DFT results

Calculations on a selenium-on-antimony substitution (Se$_\text{Sb}$) (site 1 of 6) in Al$_{3}$In$_{5}$As$_{2}$Sb$_{6}$ (space group #6) (1 in every 12 substituted) with SOGGA (remark: doubtful) yield a ΔE$_{sub}$ of -0.4 eV.

With SevenNet-0 (machine-learned potential), we obtain for Al substituting for Zn (site 2 of 4) in Hf3VZn8 (space group Cm) (1 in 24) a ΔE$_{sub}$ of -0.4 eV.